DFT results

[PET-OMat-S (machine-learned potential)] spinel CdIn2O4 (Fd-3m): lowest optical phonon at the zone centre (negative if imaginary) = 81.73 cm⁻¹
[DFT (PBEsol)] silicon-II: lowest optical phonon at the zone centre (negative if imaginary) = 119.1 cm⁻¹
[MACE-MPA-0 (machine-learned potential)] CSi₃ (P4̄m2) (remark: doubtful: it relaxed to a cell whose proportions differ from the given one's by over 8%): lowest optical phonon at the zone centre (negative if imaginary) = 187.4 cm⁻¹
[DFT-LDA] AlInN2 (R-3m): lowest optical phonon at the zone centre (negative if imaginary) = 187.9 cm⁻¹
[MACE-MPA-0+D3(BJ) (machine-learned potential)] zirconium trisulfide (P2₁/m), -2% isotropic strain within the (001) plane: lowest optical phonon at the zone centre (negative if imaginary) = 64.79 cm⁻¹
[BLYP] Zr3Te2S (R32): lowest optical phonon at the zone centre (negative if imaginary) = 105.1 cm⁻¹
[SevenNet-l3i5 (machine-learned potential)] ScPb2TaSe6 (Fm-3m): lowest optical phonon at the zone centre (negative if imaginary) = -90.69 cm⁻¹
[MACE-MPA-0 (machine-learned potential)] CdZn₃O₄ (I4̄2m): lowest optical phonon at the zone centre (negative if imaginary) = 100.5 cm⁻¹
[SevenNet-0 (machine-learned potential)] SrPbSn2O6 (P4/mmm): lowest optical phonon at the zone centre (negative if imaginary) = -92.21 cm⁻¹
[MACE-MPA-0 (machine-learned potential)] Ti₄FeIr₂Ni (R3̄m): lowest optical phonon at the zone centre (negative if imaginary) = 36.53 cm⁻¹
[SevenNet-0 (machine-learned potential)] ScAsSe₂Te, 2D slab: lowest optical phonon at the zone centre (negative if imaginary) = 30.35 cm⁻¹
[DFT-LDA] Sc₂InN₃ (P3̄m1), +3% (0001) biaxial strain, out-of-plane dimension fixed: lowest optical phonon at the zone centre (negative if imaginary) = 106.0 cm⁻¹, mean electronic relative permittivity = 9.748
[DFT (PBE)] Cd₃S₂Te (P3m1), -1% isotropic strain within the (0001) plane: lowest optical phonon at the zone centre (negative if imaginary) = 24.03 cm⁻¹
[PET-MAD-S 1.6 (machine-learned potential)] PdAuSn₈ (C222): lowest optical phonon at the zone centre (negative if imaginary) = 42.85 cm⁻¹
[DFT (PBEsol)] Zn₄SeTe₃ (Pmm2): lowest optical phonon at the zone centre (negative if imaginary) = 46.34 cm⁻¹
[DFT (PBEsol)] GaScN₂ (P4̄m2): lowest optical phonon at the zone centre (negative if imaginary) = 193.6 cm⁻¹, mean electronic relative permittivity = 6.596
[PET-OMat-S (machine-learned potential)] NaPb3 (Pm-3m): lowest optical phonon at the zone centre (negative if imaginary) = 28.66 cm⁻¹
[PBE+D3(BJ)] wurtzite gallium antimonide (P6₃mc): lowest optical phonon at the zone centre (negative if imaginary) = 33.49 cm⁻¹
[rigid-ion Morse (force field)] GeSiO₄ (Cmmm), ε_[001] = -1.2%, uniaxial: lowest optical phonon at the zone centre (negative if imaginary) = 220.6 cm⁻¹
[MEAM (force field)] hexagonal close-packed iridium, P = 15 GPa: lowest optical phonon at the zone centre (negative if imaginary) = 151.3 cm⁻¹
[PET-OMat-S (machine-learned potential)] hcp palladium: lowest optical phonon at the zone centre (negative if imaginary) = 71.39 cm⁻¹
[rSCAN] barium acetylide (I4/mmm), cell parameters taken from SrC₂: lowest optical phonon at the zone centre (negative if imaginary) = 143.2 cm⁻¹
[PET-OMat-S (machine-learned potential)] TaNbAl₆ (C2/m): lowest optical phonon at the zone centre (negative if imaginary) = 133.9 cm⁻¹
[DFT (PBEsol)] L21 ZrCu₂Al: lowest optical phonon at the zone centre (negative if imaginary) = 134.7 cm⁻¹
[PET-OMAD-S (machine-learned potential)] LaIrP (I4₁md), -2.25% isotropic strain within the (110) plane: lowest optical phonon at the zone centre (negative if imaginary) = 39.72 cm⁻¹
[PET-OMAD-S (machine-learned potential)] AlScGaN3 (I4mm): lowest optical phonon at the zone centre (negative if imaginary) = 145.1 cm⁻¹
[DFT (PBEsol)] RuCoAl₂ (P4/mmm), strained +2.25% in shear between [110] and [001]: lowest optical phonon at the zone centre (negative if imaginary) = 182.7 cm⁻¹
[PET-OMAD-S (machine-learned potential)] TiWO₅ (Pmm2): lowest optical phonon at the zone centre (negative if imaginary) = -61.83 cm⁻¹
[DFT (PBEsol)] HfTeF₂ (P4/mmm), -2% isotropic strain within the (001) plane (remark: doubtful): lowest optical phonon at the zone centre (negative if imaginary) = -114.2 cm⁻¹
[vdW-DF-C09] Li₂SbNbO₆ (R3̄): lowest optical phonon at the zone centre (negative if imaginary) = 87.99 cm⁻¹
[DFT (PBE)] Na₂HCl (P4/mbm): lowest optical phonon at the zone centre (negative if imaginary) = -85.88 cm⁻¹, mean electronic relative permittivity = 2.825
[DFT (PBEsol)] InGaAl₂O₆ (Cm), -3% isotropic strain within the (010) plane: lowest optical phonon at the zone centre (negative if imaginary) = 93.81 cm⁻¹